Q: What does DFT-LDA give for GeSc2TiO6 (R3) (-1% biaxial strain in the (0001) plane) (remark: doubtful)?
A: The hole mass (harmonic mean over directions) is 4.727 m_e.